Calculated properties

## amorphous InGaZnO4 (cooled at 270 K/ps), Zn atom (bonded to 4 O; 2.52 Å from the defect) at interstitial H (charge -1; as H on metal; nearest metals Zn at 1.7 Å, Zn at 1.7 Å, Zn at 2.4 Å, Zn at 2.5 Å and Zn at 3.0 Å)
LAK on r2SCAN geometries results
remark: such values missed their lab check; a learned potential made the glass; usually not the lowest form at this charge
⁶⁷Zn quadrupole coupling constant (C_Q): 18.6 MHz